Sr<sub>3</sub>Y<sub>3</sub>MgTe<sub>8</sub> [No. 166]
functional: r2SCAN+rVV10
calculated band gap with spin-orbit coupling: 0.00 eV

C5H6BrClN4 [C2/c]
functional: r2SCAN+rVV10 shifted to the HSE06 gap
refractive index at 589 nm (along b): 1.72
refractive index at 589 nm (at 19° from c): 1.94
refractive index at 589 nm (at 34° from a): 1.99

SrLaAgTe<sub>2</sub>S [No. 63]
functional: DFT-r2SCAN
r2SCAN gap without the coupling: 1.29 eV

Ti<sub>3</sub>Ni [No. 63]
functional: DFT-r2SCAN
nearest neighbours (Ti–Ni): 2.50 Å
nearest neighbours (Ti–Ti): 2.75 Å

SrPtAl<sub>11</sub> [No. 12]
functional: DFT-r2SCAN
states at the Fermi level: 0.34 per eV per atom

Cs3NpCl6 [C2/m]
functional: r2SCAN+U
nearest neighbours (Np–Cl): 2.75 Å
nearest neighbours (Cs–Cl): 3.37 Å

Ba<sub>3</sub>LaB<sub>24</sub> [No. 123]
functional: DFT-r2SCAN
states at the Fermi level per eV per atom of its element (Ba 5d): 0.10
states at the Fermi level per eV per atom of its element (La 5d): 0.30
states at the Fermi level per eV per atom of its element (La 4f): 0.082
states at the Fermi level per eV per atom of its element (B 2p): 0.029

Ca<sub>6</sub>LaTe<sub>8</sub> [No. 225]
functional: r2SCAN+rVV10
electrons per atom (filled shells, La 5d): 2.0
electrons per atom (filled shells, La 4f): 0.2
band centre from the Fermi level (filled shells, La 4f): -0.71 eV
electrons per atom (filled shells, Te 5s): 1.8
band centre from the Fermi level (filled shells, Te 5s): -9.83 eV
electrons per atom (filled shells, Te 5p): 5.1